1. Ti3Ir2PdAl3 (space group P-62m): HSE cell volume per atom 15 Å³ per atom
2. BaSnZr₂O₆ (space group #44): r²SCAN volumetric mass density 6.009 g/cm3, average nearest-neighbor distance ⟨dNN⟩ 2.127 Å, lattice constant a 5.921 Å, b lattice parameter 8.271 Å, lattice parameter c 6.032 Å, average nearest-neighbor distance at the 5-coordinate Sn site 2.410 Å
3. Ba₂AgO₂F (space group #166): LDA+U elastic stiffness c44 14.51 GPa, Voigt-Reuss-Hill Poisson ratio ν_VRH 0.392, speed of sound (longitudinal, polycrystalline) 3.692 km/s, polycrystalline transverse sound velocity 1.558 km/s, Debye temperature (elastic) 189.4 K
4. Hg₂Pb₂TeSe₃ (space group #42): SCAN (remark: doubtful: it includes the strain energy of another functional's geometry) energy relative to the composition-weighted average of HgPbSe₂ and HgPbTe₂ in their P-4m2 forms -0.604 meV atom⁻¹